Simulation summary

PBEsol + harmonic transition-state theory on rescaled r2SCAN geometries and vibrations predicts that P(i) migration in Ti2N [#136] (P on the N site with that atom kicked out in the ground state, along the fastest diffusion direction, [001]) (remark: not checked against measurements; the lowest interstitial has a host atom off its site, which may take a high barrier to reach; in the undisturbed crystal it would dissolve less, bind to vacancies more strongly and perhaps move faster; one saddle of the network is mostly a move of host atoms, with an assumed prefactor; a lower path may have been missed; reaching this path from the most stable site may cost more) has a log₁₀ D (D in m²/s) at 100 °C of -14.7, a log₁₀ D (D in m²/s) at 400 °C of -11.6, a log₁₀ D (D in m²/s) at 800 °C of -10.2, a diffusion activation energy Q (from the slope of the Arrhenius plot at 400 °C) of 0.51 eV and a log10 of the diffusion pre-exponential factor D0 (m²/s) at 400 °C of -7.8. PBEsol + harmonic transition-state theory on rescaled r2SCAN geometries and vibrations predicts that Br(i) migration in TiAl3 [#139] (Br replacing Al at rest, the Al atom expelled, D along [001] (slowest direction)) (remark: not checked against measurements; one saddle of the network is mostly a move of host atoms, with an assumed prefactor; most of the impurity would be trapped at vacancies, so a measured diffusivity would be lower) has a log₁₀ D (D in m²/s) at 100 °C of -22.9, a log₁₀ D (D in m²/s) at 400 °C of -15.6, a log₁₀ D (D in m²/s) at 800 °C of -12.5, a diffusion activation energy Q (from the slope of the Arrhenius plot at 400 °C) of 1.17 eV and a log10 of the diffusion pre-exponential factor D0 (m²/s) at 400 °C of -6.9. RPBE + harmonic transition-state theory on rescaled r2SCAN geometries and vibrations gives an extra S atom in amorphous Ru50Ta50 (mean over cells, no tunneling) (remark: not checked against measurements; the chain of hops may not join up in DFT; mostly host atoms move at a saddle, so the prefactor is poor; for H in metallic glasses such barriers are mostly above the measured ones; a learned potential made the glass; may be off by several orders of magnitude) a log10 diffusivity (m²/s, 25 °C) of -43.6, a log10 diffusivity (m²/s, 100 °C) of -36.2 and a log10 diffusivity (m²/s, 400 °C) of -23.1. r2SCAN + harmonic transition-state theory predicts that an extra O atom in amorphous TaC (mean over cells, no tunneling) (remark: not checked against measurements; the glass itself settled at a site, which makes this unsure; a most stable site has a host atom moved to another place, and a lower one may have been missed; a site's energy may be too low, if the glass itself settled; for H in metallic glasses such barriers are mostly above the measured ones; a learned potential made the glass; may be off by several orders of magnitude) has a log10 diffusivity (m²/s, 25 °C) of -66.5, a log10 diffusivity (m²/s, 100 °C) of -54.5 and a log10 diffusivity (m²/s, 400 °C) of -33.2.